methylated amorphous SiO2 (a model of SiOCH), with 2.8 Si-CH3 and 1.4 OH per nm², bis(ethylcyclopentadienyl)ruthenium adsorbed on a full inhibitor layer of (dimethylamino)dimethyl(octyl)silane (bound by SiMe2(nOct)(NMe2) + H* → SiC10H23* + C2H7N; 0.7 per nm²), 1.45 nm² cell | transition-state theory on rev-vdW-DF2//r2SCAN+rVV10 (remark: not checked against measurements; one patch of a glass that a learned potential made; the slab may have a lower form; with estimated vibrations) | log10 of the rate constant of molecular desorption in s⁻¹ (150 °C): 12.2